DFT results

RPBE//rev-vdW-DF2 run on the reaction WOCl4* → WCl4* + O* on Si-terminated tetragonal WSi2(112) precovered with 7.2 H per nm², 1.24 nm² cell (remark: the layer rearranges into a higher form than its reference, and a lower one may exist; the clean surface was searched harder than the layer; DFT didn't follow the whole path; it binds differently on the clean surface) finished: transition-state energy relative to that on the clean surface, both referenced to the gas phase = 0.94 eV
r²SCAN ΔSCF on r²SCAN+rVV10 geometries run on dimerized Ge(100) (2×1) with a monolayer of H, one on each dimer atom, Cl atom (bonded to Hf; one of 4 alike) of intact adsorbed HfCl4, surface coverage 0.78 nm⁻² (remark: not checked against measurements) finished: Cl 2p3/2 binding energy shift relative to Cl bonded to Hf in gas-phase HfCl4 = -1.86 eV, initial-state contribution to the chlorine 2p3/2 chemical shift from chlorine bonded to hafnium in HfCl4 vapour = -0.47 eV, screening contribution to the Cl 2p3/2 binding energy shift with respect to Cl bound to Hf in gaseous HfCl4 = -1.39 eV
r²SCAN ΔSCF on r²SCAN+rVV10 geometries run on Ir(111) surface with a 1/4 ML (2×2) oxygen overlayer in fcc hollow sites, I atom (bonded to Ti, and to Ir of the surface) of intact adsorbed TiI4, surface coverage 0.98 nm⁻² (remark: its lab check passed, but had no case like this; at best metastable, as a reacted form is lower; a bond of the surface opens) finished: E_B(I 3d5/2) (E_F = 0, calibrated to one experimental line) = 618.77 eV
TASK on r²SCAN geometries run on P-4m2 Si3Ge containing P_Si substitutional defects at 1.9×10²⁰ cm⁻³ (0.521% of all Si sites), ordered alloy, neutral dopants in periodic images, 4 Si neighbours, cell of undoped host at r2SCAN, -42m, no SOC (remark: the same calculation in HSE06 missed its lab check; another form is close in energy, and other methods may prefer it) finished: m*_opt (undoped host, rigid bands, same electron concentration) = 0.446 m_0, unscreened intraband plasma energy ħω_p of the dopant-free host with the Fermi level rigidly shifted to the same electron density = 0.763 eV
r²SCAN+rVV10 with HSE06 band edges + a hydrogenic model with r²SCAN's band mass run on rhombohedral Bi2Se3, sodium at an interstitial site (remark: a lower state may be missing; spin-orbit coupling matters here, and is left out; this method missed its lab check) finished: trap level E_t − E_v (+/0) = 0.81 eV, trap depth E_c − E_t (+/0) = 0.00 eV
RPBE + a Boltzmann size-effect model run on TiRuP in P-62m, grain-boundary-free, perfectly rough surfaces (p = 0), orientationally averaged (remark: not checked against measurements; its bulk resistivity comes from a calculation that missed its lab check; the phonons aren't converged; the lattice has imaginary phonons at 295 K in one or more functionals; the mean free path is too short for Boltzmann transport to be reliable) finished: thin-film resistivity at 295 K and 5 nm thickness = 622 μΩ·cm, thin-film resistivity at 295 K and 10 nm thickness = 610 μΩ·cm, thin-film resistivity at 295 K and 20 nm thickness = 605 μΩ·cm, thin-film resistivity at 295 K and 50 nm thickness = 601 μΩ·cm
HSE06 run on α-Al2O3, nitrogen atom occupying an oxygen lattice site paired with a magnesium atom occupying an aluminum lattice site, charge +3, spin 1/2, about C1 symmetry, nucleus: O with 1 N at 1.35 Å and 3 Al at 1.97 to 2.15 Å, 1.35 Å from the atom with the most spin finished: a_iso(¹⁷O) = -11.8 MHz, ¹⁷O anisotropic hfi parameter (A∥ − a)/2 = -19.7 MHz, nuclear quadrupole coupling constant of ¹⁷O = -12.3 MHz, η_Q = 0.25, Voronoi spin population of the atom = 0.097 electrons, s-orbital spin population in the atom's PAW sphere = 0.002 electrons
LAK on r²SCAN geometries run on amorphous In-Ga-O with In:Ga = 1:5, O atom (bonded to 3 Ga; 2.84 Å from the defect) at an O vacancy (charge +2; the missing O was bonded to 3 Ga; nearest metals Ga at 2.0 Å, Ga at 2.0 Å, Ga at 2.3 Å, Ga at 2.8 Å and Ga at 3.0 Å) (remark: such values missed their lab check; a learned potential made the glass) finished: oxygen-17 quadrupolar coupling C_Q = 5.35 MHz